First-principles data

Compound, System, Theory, Remark, Result
N_O point defect close to the interface of amorphous HfO2 on amorphous InGaZn4O7, at a depth of 6.7 Å in amorphous InGaZn4O7 from interface 1, HISS, one site in one model; one charge is only metastable; the glass itself may hold the carrier; includes a wider rearrangement of the stack; an unsure charge correction; its depth differs with its charge; the same calculation in HSE06 missed its lab check, thermodynamic transition level ε(+4/+3) relative to the valence band maximum of amorphous InGaZn4O7 3.91 eV
interstitial Ga near the interface of amorphous Al2O3 on amorphous InGaZn4O7, "4.7 Å into the amorphous Al2O3 from interface 1, bonded to 5 O at charge +3, bonded to 1 Al + 2 O at charge +1", DFT-r2SCAN, one site in one model; a metastable level in HSE06; not converged with the cell's size; the same calculation in HSE06 missed its lab check, thermodynamic transition level ε(+2/+1) relative to the valence band maximum of amorphous InGaZn4O7 1.30 eV